First-principles data

Q: What does r²SCAN give for Sc migration by the vacancy mechanism in Ti3SiC2 (P63/mmc) (on Si's site, paired with a vacancy of Si) (remark: this method missed its lab check; diffusion in real samples may be far faster)?
A: The diffusion activation energy at the equilibrium vacancy concentration, bulk Si reference is 3.14 eV.

Q: What does r²SCAN give for vacancy-mediated Zn diffusion in Ru₂Al₃ intermetallic (I4/mmm) (Ru-substitutional, in a pair with V_Ru, rich limits at Δμ_i = 0 or zero vacancy formation energy, whichever is reached first, without other compounds) (remark: this method missed its lab check; an upper bound; diffusion in real samples may be far faster)?
A: The Q with thermal equilibrium vacancies (Ru-rich limit) is 5.60 eV and the Q with thermal equilibrium vacancies (Al-rich limit) is 3.69 eV.

Task: estimate the r²SCAN result for vacancy-mediated Ir diffusion in TiN (titanium nitride) (Fm3̄m) (N-substitutional, in a pair with V_N, rich limits at Δμ_i = 0 or zero vacancy formation energy, whichever is reached first, without other compounds) (remark: this method missed its lab check; diffusion in real samples may be far faster).
Answer: Q with thermal equilibrium vacancies (Ti-rich limit) 3.18 eV and Q with thermal equilibrium vacancies (N-rich limit) 5.40 eV